First-principles data

LAK on r2SCAN geometries predicts that Mg-doped 4H-SiC (P6₃mc, 1.3×10²¹ cm⁻³, 2.78% of C sites substituted) (periodic array of neutral dopants, site beside 4 Si (quasi-cubic), at the undoped r2SCAN lattice, site symmetry 1, no spin-orbit coupling) (remark: not checked against measurements; another form is close in energy, and other methods may prefer it) has a calculated average energy of the lowest dopant band in the gap above the VB edge of 1.56 eV, a calculated lower band edge of the lowest impurity band inside the band gap above the valence-band top of 1.34 eV, a calculated maximum energy of the lowest defect band in the gap above the valence band edge of 1.74 eV, a lowest in-gap IB filling of 100 %, a PDOS weight on Mg of the lowest in-gap impurity state of 5 % and a fraction on the neighbours of Mg of the lowest impurity band in the gap of 43 %. HSE06 on r2SCAN geometries predicts that 3C-SiC (F-43m) at a substitutional Mg doping level of 7.6×10²⁰/cm³ (1.56% of C sites) (periodic array of neutral dopants, at the undoped r2SCAN lattice, site symmetry 3m, no spin-orbit coupling) (remark: not checked against measurements; another form is close in energy, and other methods may prefer it) has a calculated average energy of the lowest dopant band in the gap above the VB edge of 1.34 eV, a calculated lower band edge of the lowest impurity band inside the band gap above the valence-band top of 1.22 eV, a calculated maximum energy of the lowest defect band in the gap above the valence band edge of 1.69 eV, a lowest in-gap IB filling of 100 %, a PDOS weight on Mg of the lowest in-gap impurity state of 4 % and a fraction on the neighbours of Mg of the lowest impurity band in the gap of 42 %. LAK on r2SCAN geometries predicts that rutile GeO2 (P42/mnm) with Ce at 6.25% of the Ge positions and a dopant density of 2.2 × 10²¹ /cm³ (periodic array of neutral dopants, at the undoped r2SCAN lattice, site symmetry mmm, no spin-orbit coupling) (remark: not checked against measurements; another form is close in energy, and other methods may prefer it) has a calculated average energy of the lowest dopant band in the gap above the VB edge of 2.79 eV, a calculated lower band edge of the lowest impurity band inside the band gap above the valence-band top of 2.79 eV, a calculated maximum energy of the lowest defect band in the gap above the valence band edge of 2.80 eV, a lowest in-gap IB filling of 0.0 %, a PDOS weight on Ce of the lowest in-gap impurity state of 99 % and a fraction on the neighbours of Ce of the lowest impurity band in the gap of 0.0 %.